First-principles data

r2SCAN+rVV10 predicts that trigonal ThSe₂ (thorium diselenide) (space group P3̄m1, no. 164) has an E_form of -1.90 eV atom⁻¹.
RPBE predicts that orthorhombic N₃Pa₂Zr (space group Immm, no. 71) (remark: −2.00 eV on another face) has a RPBE-calculated nitrogen adsorption energy ΔE_N* of -2.58 eV.
r2SCAN gives a (101̄1) slab of AlCHf₂ MAX phase (space group P6₃/mmc, no. 194) an E_surf of 2.18 J/m2.
HSE06 gives SrTa2O6 (space group Pnma) a theoretical smallest direct gap of 4.86 eV and a theoretical band gap including spin-orbit coupling of 4.84 eV. In the lab, it shows a band gap of 4.4 eV (orthorhombic).
r2SCAN gives the (201) surface of Mo2RuB2 (space group P4/mbm) a work function of 4.73 eV.
r2SCAN gives a dilute Cu solute in Hf19Os25Ga11 (space group Fmm2) a solution energy of Cu of 1.28 eV, a Cu dissolution enthalpy under solute-saturated conditions of 1.28 eV, a ΔV per Cu atom of 0.8 Å^3 and a heat of solution at saturation minus that from the element of 0.00 eV.
r2SCAN gives hexagonal Co₃GaLu₂ (space group P6₃/mmc, no. 194) a volume of 15.6 A^3/atom.
r2SCAN gives cubic Bi₄O₆Pd (space group Fd3̄m, no. 227) a net magnetization of 0.00 μB/atom.
r2SCAN+rVV10 gives rhombohedral AgO₁₀Rh₃V₂ (space group R3̄m, no. 166) a volume of 12.5 A^3/atom.
r2SCAN predicts that a (100) slab of orthorhombic N₃Nb₂Ti₂ (space group Pmma, no. 51) has a work function of 3.16 eV.
r2SCAN gives monoclinic Co₂TaTe₂ (space group P2₁/m, no. 11) (remark: the magnetic order is undecided) a site magnetic moment (max.) of 1.48 μB, a saturation magnetization of 0.05 T, a modulus of the electron spin polarization P(E_F) of 10 % and an E(lowest non-FM order) − E(FM) of -12 meV per magnetic atom.
PBEsol gives trigonal Ir₃Mg₂Te₆ (space group P3̄1m, no. 162) a density ρ of 8.98 g cm⁻³, an energy above the convex hull of competing phases of 138 meV atom⁻¹ and a total density of states (TDOS) at E_F of 0.38 per eV per atom.
r2SCAN predicts that tetragonal FeMn₂MoSn₈ (space group P422, no. 89) has a volume of 20.8 A^3/atom.
HSE06 predicts that orthorhombic AgInS₄Zn₂ (space group Pmn2₁, no. 31) has a volume of 22.2 A^3/atom.
r2SCAN predicts that a (510) slab of monoclinic Hf₅N₁₀Y₄ (space group Cm, no. 8) has an E_surf of 1.30 J/m2.
r2SCAN+rVV10 predicts that a (100) slab of orthorhombic Ca₉Li₂O₄Sn₃ (space group Cmmm, no. 65) has a work function of 3.18 eV.